We ran r²SCAN on TiMo4Cr in C2/m, no. 12 and found that its magnetization M is 0.0 μ_B/atom.
When CsTlCoCl4 in P21/m is calculated with r2SCAN+U+rVV10, the magnetization M is 0.0 μ_B/atom.
When RbEuZrF7 in Cmcm, no. 63 is calculated with r²SCAN, the magnetization M is 0.7 μ_B/atom.
When K6FeS4 in P63mc, no. 186 is calculated with r2SCAN+rVV10, the magnetization M is 0.0 μ_B/atom.
When KAuNpS3 in Cmcm, no. 63 is calculated with r2SCAN+rVV10, the magnetization M is 0.0 μ_B/atom.
When Hf5Zr5Ga6 in Amm2 is calculated with r²SCAN, the magnetization M is 0.1 μ_B/atom.
We ran r2SCAN+U on KPb2MoF8 in P2/m, no. 10 and found that its magnetization M is 0.0 μ_B/atom.
When NiNbO4 in I41md, no. 109 is calculated with r2SCAN+U, the magnetization M is 0.2 μ_B/atom.
When Fe3Ge4 in C2/m, no. 12 is calculated with r²SCAN, the magnetization M is 0.0 μ_B/atom.
When Sr4Cu2WMoO12 in P4/m, no. 83 is calculated with r2SCAN+U, the magnetization M is 0.0 μ_B/atom.
When NpSb3S6 in P21/m, no. 11 is calculated with r2SCAN+rVV10, the magnetization M is 0.0 μ_B/atom.
We ran r2SCAN+U on TlNpVCl6 in P-31c and found that its magnetization M is 0.0 μ_B/atom.
When RbNpVCl6 in P-31c, no. 163 is calculated with r2SCAN+U+rVV10, the magnetization M is 0.0 μ_B/atom.
When NaV3F10 in C2/c, no. 15 is calculated with r2SCAN+U, the magnetization M is 0.4 μ_B/atom.
When Rb2PuBr6 in Fm-3m, no. 225 is calculated with r2SCAN+rVV10, the magnetization M is 0.0 μ_B/atom.
We ran r2SCAN+U on BaPbCu2F8 in I422, no. 97 and found that its magnetization M is 0.0 μ_B/atom.